First-principles data

According to r²SCAN+rVV10, GeSe (R-3m) has a theoretical density of 5.30 g cm⁻³ and an energy of cohesion of 3.62 eV atom⁻¹. Experiment gives GeSe (Pnma) a cohesive energy of 642 kJ/mol, or 3.33 eV per atom (heats of formation). Experiment gives GeSe (orthorhombic, Pnma) a density of 5.52 g/cm³.

At the r²SCAN level, Hf7Ti2Bi6 (P-3c1) shows a theoretical density of 11.00 g cm⁻³, a decomposition energy ΔEd (compound minus competing phases) of 220 meV per atom, an energy of cohesion of 4.52 eV atom⁻¹ and a density of states at the Fermi level of 0.49 per eV per atom.

At the r²SCAN level, CeCuSi (P63/mmc) shows a theoretical density of 6.26 g cm⁻³, a decomposition energy ΔEd (compound minus competing phases) of -50 meV per atom, an energy of cohesion of 4.81 eV atom⁻¹ and a density of states at the Fermi level of 0.60 per eV per atom.

At the r²SCAN+rVV10 level, CsGaC9Te2 (#12) shows a theoretical density of 3.88 g cm⁻³, a decomposition energy ΔEd (compound minus competing phases) of 37 meV per atom, an energy of cohesion of 6.25 eV atom⁻¹ and a density of states at the Fermi level of 0.02 per eV per atom.

At the r²SCAN+rVV10 level, YSnF7 (#4) shows a theoretical density of 4.34 g cm⁻³, a decomposition energy ΔEd (compound minus competing phases) of 10 meV per atom and an energy of cohesion of 5.07 eV atom⁻¹.

At the r²SCAN level, ordered SiTe1.25Se0.75 (#120) shows a theoretical density of 4.11 g cm⁻³, a decomposition energy ΔEd (compound minus competing phases) of 14 meV per atom and an energy of cohesion of 3.38 eV atom⁻¹.

At the PBE0 level, CaPbLu7Al7O24 (P1) shows a theoretical density of 8.19 g cm⁻³ and a decomposition energy ΔEd (compound minus competing phases) of 57 meV per atom.

At the r²SCAN level, KSc2HfTaN5 (#160) shows a theoretical density of 7.47 g cm⁻³, a decomposition energy ΔEd (compound minus competing phases) of 67 meV per atom, an energy of cohesion of 6.40 eV atom⁻¹ and a density of states at the Fermi level of 0.16 per eV per atom.

According to r²SCAN, Hf6Hg4C5 (C2/m) has a theoretical density of 12.97 g cm⁻³, an energy of cohesion of 5.98 eV atom⁻¹ and a density of states at the Fermi level of 0.157 per eV per atom.

At the r²SCAN+rVV10 level, Cu3VO4 (I-42m) shows a theoretical density of 5.60 g cm⁻³, a decomposition energy ΔEd (compound minus competing phases) of 65 meV per atom and an energy of cohesion of 4.94 eV atom⁻¹.

According to r²SCAN+rVV10, Cu4Ga3AlTe8 (#5) has a theoretical density of 5.81 g cm⁻³, a decomposition energy ΔEd (compound minus competing phases) of 0 meV per atom and an energy of cohesion of 3.41 eV atom⁻¹.

According to r²SCAN, MgCo10Zn4Si5 (P4/m) has a theoretical density of 7.63 g cm⁻³, a decomposition energy ΔEd (compound minus competing phases) of 14 meV per atom, an energy of cohesion of 4.17 eV atom⁻¹ and a density of states at the Fermi level of 0.23 per eV per atom.

According to r²SCAN+rVV10, TaTe2Cl6 (#2) has a theoretical density of 4.24 g cm⁻³, a decomposition energy ΔEd (compound minus competing phases) of -1 meV per atom and an energy of cohesion of 3.55 eV atom⁻¹.

At the r²SCAN+U level, RhTiCl7 (Pnnn) shows a theoretical density of 2.72 g cm⁻³ and a decomposition energy ΔEd (compound minus competing phases) of 65 meV per atom.

According to r²SCAN+rVV10, Hf4Nb8TlSi12Sb8Te4 (I4/mmm) has a theoretical density of 7.95 g cm⁻³, a decomposition energy ΔEd (compound minus competing phases) of 25 meV per atom, an energy of cohesion of 5.26 eV atom⁻¹ and a density of states at the Fermi level of 0.25 per eV per atom.

According to r²SCAN, Nd7Pt3 (P63mc) has a theoretical density of 9.14 g cm⁻³, a decomposition energy ΔEd (compound minus competing phases) of -4 meV per atom and a density of states at the Fermi level of 1.09 per eV per atom.